mTASK run on CaPt3P (Pm), neutral Pt vacancy (9-fold site), 30-atom cell finished: density of states within about 0.4 eV of the Fermi level = 0.391 states/eV per atom
PET-OMat-S (machine-learned potential) run on Sc2IrRhPt2Zn2 (P-4m2, no. 115) finished: energy of mixing from ScRhPtZn and ScIrPtZn in the F-43m structure = 0.007 meV/atom
PBEsol run on AlS (Pnnm) finished: energy of formation = -0.81 eV per atom
HSE06 run on InAl3BAs5 (R3m), (11-20) surface, 5.9 Å film finished: calculated smallest direct gap = 0.623 eV